Compound & Space group & System & Functional & Theoretical band gap E$_{g}$ [eV] \\
\hline
MnFeSi & P-62m & (10-10) surface, 16.4 Å film & HSE06 & 0.00 \\
MgRb$_{2}$ClBr$_{3}$ & Immm & - & evGW0@r²SCAN & 6.81 \\